rhombohedral Sn$_{2}$Si$_{7}$C (space group R3m) | r2SCAN+SOC | electronic DOS in a window of about ±0.4 eV centered on the Fermi energy 0.103 states/eV per atom
TiAs (space group P213), (001) surface, 5.0 Å film | PBEsol+DMFT | largest long-lived d-shell local moment in the paramagnetic state 0.146 Bohr magnetons | largest instantaneous d-electron local moment 1.600 Bohr magnetons | m*/m$_{band}$ 1.198
rhombohedral Sr$_{4}$Ca$_{4}$La$_{8}$In$_{15}$Sn (space group R3m) | DFT (LDA) | electronic DOS in a window of about ±0.4 eV centered on the Fermi energy 0.722 states/eV per atom
TaNiSi (space group P-62m) | DFT-HSE06 | electronic DOS in a window of about ±0.4 eV centered on the Fermi energy 0.438 states/eV per atom
Cu3Au-type Ni$_{3}$Sn, point defect W$_\text{Ni}$, 1/24 substitution | DFT-r2SCAN | electronic DOS in a window of about ±0.4 eV centered on the Fermi energy 0.720 states/eV per atom
(11$\bar{2}$0)-oriented trigonal magnesium copper arsenide MgCuAs surface (space group P3m1), film 8.2 angstroms in thickness | r2SCAN+D3(BJ) | surface energy γ 0.86 J/m2
InAlGa4PAs5 (space group Cm) | DFT-r2SCAN | volume 23.2 Å³/atom
In$_{2}$S$_{3}$ (indium(III) sulfide), point defect As$_\text{S}$ (site 3 of 3) in a sheet, 1/12 substitution | r2SCAN+D4 | total spin moment m$_{s}$ of the cell 1 Bohr magnetons | maximum spin magnetic moment on a single atom 0.502 Bohr magnetons